When Ti substituting for Hf (site 2 of 2) in Hf2ZrSe3Te3 (P3m1) (1 in 8) is calculated with r2SCAN, the density of states N(E) averaged over approximately EF ± 0.4 eV is 0.196 states/eV per atom.